compound  space group  case  functional  remark  result
Ca$_3$Rh  Pnma  -  r²SCAN  -  DOS near E$_F$ (about ±0.4 eV) 0.532 states/eV per atom
Ga$_3$Al$_2$P$_4$Sb  Cm  -  r²SCAN  -  volume 21.9 Å3/atom
CsRbZn2P2  P-3m1  (11-20) surface, 4.1 Å film  HISS  -  electron affinity (EA) 1.20 eV
Ba$_2$LaAcO$_4$I$_2$  Amm2  -  mBJ  doubtful  orientationally averaged effective hole mass (harmonic average) 2.586 m₀
4H-AgI  -  isolated sheet, 4-layer slab  r²SCAN  -  ionization potential (IP) 5.93 eV
Fe$_8$Pt$_4$NiPd  Amm2  -  SevenNet-l3i5 (machine-learned potential)  -  transverse elastic wave velocity in the polycrystal 2.595 km s⁻¹; θ$_D$^el 377.2 K
Rh$_2$Pd$_{13}$(001) surface  P$\bar{1}$  film 7.6 angstroms in thickness  r²SCAN  -  surface formation energy 2.11 J/m^2
ferroelectric LiNbO3  R3c  Bi substituting for Li, 1 in 8  AM05  doubtful: it includes the strain energy of another functional's geometry  substitution energy E$_{sub}$ 5.03 eV
2H-MoS$_2$  -  platinum replacing molybdenum (Pt$_\text{Mo}$), 1/8 substitution  LDA  -  substitution energy E$_{sub}$ 4.81 eV
ScHfZr2  P4/mmm  Y substituting for Hf, 1 in 8  PBEsol  -  substitution energy E$_{sub}$ 0.14 eV
K$_4$HClBr$_2$  P2/m  selenium replacing chlorine (Se$_\text{Cl}$), 1/4 substitution  AM05  doubtful: it includes the strain energy of another functional's geometry  substitution energy E$_{sub}$ 3.24 eV
Co6NiCu3  P3m1  -  MS-B86bl  -  DOS near E$_F$ (about ±0.4 eV) 0.716 states/eV per atom; electron spin polarization in an energy window around E$_F$ -56.38 %; largest local spin magnetic moment μ$_{spin}$ 1.785 μB
Sc6Sn2Si  P31m  Ti substituting for Sc (12-fold site), 1 in 18  HSE06  -  DOS near E$_F$ (about ±0.4 eV) 0.660 states/eV per atom; electron spin polarization in an energy window around E$_F$ -5.90 %; total spin magnetic moment of the cell 3.999 μB; largest local spin magnetic moment μ$_{spin}$ 1.425 μB
Ni2CuAl2  R3m  -  PBEsol  -  elastic stiffness constant C$_{33}$ 326.7 GPa; elastic stiffness constant C$_{44}$ 61.77 GPa; ν$_{VRH}$ 0.328; longitudinal sound velocity v$_l$ (polycrystalline) 6.021 km s⁻¹; transverse elastic wave velocity in the polycrystal 3.047 km s⁻¹; θ$_D$^el 443.1 K
delta-Al$_3$Ni$_2$  -  lead replacing aluminum (Pb$_\text{Al}$) (11-fold site), 1/18 substitution  rev-vdW-DF2  doubtful: it includes the strain energy of another functional's geometry  substitution energy E$_{sub}$ 2.19 eV
NbFe$_2$  Fd$\bar{3}$m  neutral missing niobium atom (V$_\text{Nb}$), 24-atom host supercell, Fe-rich regime  PET-OMat-S (machine-learned potential)  -  formation energy 1.96 eV